Within LDA on r²SCAN+rVV10 geometries, a freestanding (1̄11)-oriented monoclinic ZrO₂ (P21/c) thin film with a thickness of 6 cation layers (clean surfaces, 1 substitutional Sn for Zr in a 44 Å² lateral cell, dopants in the second cation layer) (remark: not checked against measurements) is found to have a solution energy (taking up rutile SnO2 and giving off monoclinic ZrO2) of 0.440 eV per Sn and a change in vacuum-level discontinuity on dopant incorporation (surface near the dopants minus remote surface) of -0.01 eV.